cubic InP(110) on a cubic KMnF<sub>3</sub>(110) substrate, lattice match 2; r2SCAN+rVV10 with HSE06 band edges; barrier height for holes going from the film to the substrate 2.02 eV; barrier height for electrons going from the substrate to the film -1.68 eV
cubic RbF(100) on a rhombohedral Ba<sub>3</sub>Nb<sub>2</sub>O<sub>8</sub>(01-12) substrate; r2SCAN+rVV10 with HSE06 band edges; barrier height for holes going from the film to the substrate -1.16 eV; barrier height for electrons going from the substrate to the film 0.388 eV
Fm-3m LiF(100) on F-43m InP(110); r2SCAN+rVV10 with HSE06 band edges; barrier height for holes going from the film to the substrate -5.00 eV; barrier height for electrons going from the substrate to the film 5.46 eV
α-CaF<sub>2</sub>(110) on a bixbyite Gd<sub>2</sub>O<sub>3</sub>(110) substrate; r2SCAN+rVV10 with HSE06 band edges (remark: 4f levels left out); barrier height for holes going from the film to the substrate -3.03 eV; barrier height for electrons going from the substrate to the film 1.07 eV
cubic PbS(100) on a tetragonal AlInAs<sub>2</sub>(100) [zincblende (110)] substrate, lattice match 4; r2SCAN+rVV10 with HSE06 band edges; barrier height for holes going from the film to the substrate -0.401 eV; barrier height for electrons going from the substrate to the film -1.36 eV
hexagonal AlN(10-10) on a monoclinic InGa<sub>3</sub>N<sub>4</sub>(010) [wurtzite (11-20)] substrate; r2SCAN+rVV10 with HSE06 band edges; barrier height for holes going from the film to the substrate -0.743 eV; barrier height for electrons going from the substrate to the film 2.71 eV
cubic CsCl(110) on a trigonal BaZnO<sub>2</sub>(01-12) substrate; r2SCAN+rVV10 with HSE06 band edges; barrier height for holes going from the film to the substrate -1.19 eV; barrier height for electrons going from the substrate to the film 1.42 eV
ε-GaSe(0001) on a hexagonal TlInS<sub>2</sub>(0001) substrate; r2SCAN+rVV10 with HSE06 band edges; barrier height for holes going from the film to the substrate -1.06 eV; barrier height for electrons going from the substrate to the film -0.0655 eV
NaCl-type LiI(100) on a cubic ScNiBi(100) substrate, lattice match 3; r2SCAN+rVV10 with HSE06 band edges; barrier height for holes going from the film to the substrate -3.53 eV; barrier height for electrons going from the substrate to the film 1.23 eV
monoclinic MgV<sub>2</sub>O<sub>6</sub>(10-1) on a tetragonal BaAl<sub>2</sub>Te<sub>4</sub>(100) substrate; r2SCAN+rVV10 with HSE06 band edges; barrier height for holes going from the film to the substrate -3.50 eV; barrier height for electrons going from the substrate to the film -1.53 eV
cubic ZnS(111)A on a trigonal La<sub>2</sub>O<sub>3</sub>(0001) substrate; r2SCAN+rVV10 with HSE06 band edges; barrier height for holes going from the film to the substrate 1.41 eV; barrier height for electrons going from the substrate to the film -0.465 eV
zinc-blende AgI(110) on a cubic CdTe(110) substrate; r2SCAN+rVV10 with HSE06 band edges; barrier height for holes going from the film to the substrate -0.337 eV; barrier height for electrons going from the substrate to the film 0.647 eV
Pnma GdAlO3(100) on Pnma YFeO3(100); r2SCAN+rVV10 with HSE06 band edges (remark: 4f levels left out); barrier height for holes going from the film to the substrate -0.777 eV; barrier height for electrons going from the substrate to the film 2.43 eV
cubic NaF(100) on a cubic BaSe(100) substrate; r2SCAN+rVV10 with HSE06 band edges; barrier height for holes going from the film to the substrate -4.41 eV; barrier height for electrons going from the substrate to the film 1.76 eV
antifluorite K<sub>2</sub>S(111) on a cubic Rb<sub>2</sub>Te(111) substrate; r2SCAN+rVV10 with HSE06 band edges; barrier height for holes going from the film to the substrate -0.494 eV; barrier height for electrons going from the substrate to the film 0.340 eV
NaCl-type NaI(110) on an orthorhombic Zn<sub>2</sub>SnO<sub>4</sub>(100) [spinel (110)] substrate; r2SCAN+rVV10 with HSE06 band edges; barrier height for holes going from the film to the substrate 0.929 eV; barrier height for electrons going from the substrate to the film 2.58 eV
Fm-3m SrSe(100) on I-42m Cu2CdSnTe4(001); r2SCAN+rVV10 with HSE06 band edges; barrier height for holes going from the film to the substrate -1.03 eV; barrier height for electrons going from the substrate to the film 1.40 eV
hexagonal BeO(10-10) on a monoclinic CaGa<sub>4</sub>O<sub>7</sub>(100) substrate; r2SCAN+rVV10 with HSE06 band edges; barrier height for holes going from the film to the substrate -1.10 eV; barrier height for electrons going from the substrate to the film 4.01 eV
Pna21 ZnCl2(100) on Fm-3m BaS(100); r2SCAN+rVV10 with HSE06 band edges; barrier height for holes going from the film to the substrate -2.33 eV; barrier height for electrons going from the substrate to the film 0.168 eV
orthorhombic LaGaO<sub>3</sub>(110) on a hexagonal WSe<sub>2</sub>(0001) substrate; r2SCAN+rVV10 with HSE06 band edges; barrier height for holes going from the film to the substrate -2.04 eV; barrier height for electrons going from the substrate to the film 2.05 eV
I-42d CuAlS2(110) on F-43m BeSe(110); r2SCAN+rVV10 with HSE06 band edges; barrier height for holes going from the film to the substrate 0.0805 eV
F-43m AlAs(110) on F-43m GaAs(110); r2SCAN+rVV10 with HSE06 band edges; barrier height for holes going from the film to the substrate -0.644 eV; barrier height for electrons going from the substrate to the film 0.0298 eV [observed: the interface of AlAs with GaAs: valence band offset = 0.4 eV (GaAs's edge is the higher, XPS); the interface of GaAs with AlAs: conduction band offset = 0.29 eV (AlAs's edge is the higher, 300 K)]
hexagonal ZnO(11-20) on a columbite-type CaNb<sub>2</sub>O<sub>6</sub>(100) substrate; r2SCAN+rVV10 with HSE06 band edges; barrier height for holes going from the film to the substrate 1.13 eV; barrier height for electrons going from the substrate to the film -1.63 eV
Fm-3m PbSe(110) on Pnma YScO3(100); r2SCAN+rVV10 with HSE06 band edges; barrier height for holes going from the film to the substrate 2.68 eV; barrier height for electrons going from the substrate to the film -3.31 eV
F-43m CdS(110) on R-3 Ba2BiSbO6(11-20); r2SCAN+rVV10 with HSE06 band edges; barrier height for holes going from the film to the substrate 0.0677 eV; barrier height for electrons going from the substrate to the film -0.524 eV
cubic PbF<sub>2</sub>(111) on a cubic PbSe(111) substrate, lattice match 2; r2SCAN+rVV10 with HSE06 band edges; barrier height for holes going from the film to the substrate -3.35 eV; barrier height for electrons going from the substrate to the film 1.77 eV
P-3m1 CaMg2N2(0001) on Pnma GeSe(100); r2SCAN+rVV10 with HSE06 band edges; barrier height for holes going from the film to the substrate -0.0648 eV; barrier height for electrons going from the substrate to the film 1.91 eV
Fm-3m NaCl(100) on P21/c NdS2(100); r2SCAN+rVV10 with HSE06 band edges (remark: 4f levels left out); barrier height for holes going from the film to the substrate -3.20 eV; barrier height for electrons going from the substrate to the film 2.47 eV
F-43m ZnSe(110) on Cmcm InPO4(112); r2SCAN+rVV10 with HSE06 band edges; barrier height for holes going from the film to the substrate 2.69 eV; barrier height for electrons going from the substrate to the film 0.501 eV
α-Li<sub>2</sub>O(111) on a tetragonal SrCu<sub>2</sub>O<sub>2</sub>(100) substrate; r2SCAN+rVV10 with HSE06 band edges; barrier height for holes going from the film to the substrate -0.869 eV; barrier height for electrons going from the substrate to the film 2.70 eV
La4Ti3O12(0001) [R-3]/BaNiO3(10-10) [P6_3/mmc] heterojunction; r2SCAN+rVV10 with HSE06 band edges; barrier height for holes going from the film to the substrate 0.268 eV; barrier height for electrons going from the substrate to the film 1.57 eV
P63/mmc BaAgSb(0001) on R3m InSe(0001); r2SCAN+rVV10 with HSE06 band edges; barrier height for holes going from the film to the substrate 1.17 eV; barrier height for electrons going from the substrate to the film 0.400 eV